Computed values

At the PBE0-D3(BJ) on r2SCAN+rVV10 geometries level, one He atom in Si$_{3}$N$_{4}$ glass (in the ring of 4 Si and 4 N forming one cell's limiting constriction, whose centre lies 1.39 Å from the nearest atom of the undistorted network, shortest contact 2.04 Å for He···N) (remark: not checked against measurements; a learned potential made the glass) shows a permeation barrier (highest point on the lowest-barrier path through the glass, relative to the free gas) of 2.11 eV and a migration barrier from the lowest-energy site to the highest saddle point on the most favorable path through the glass of 2.00 eV.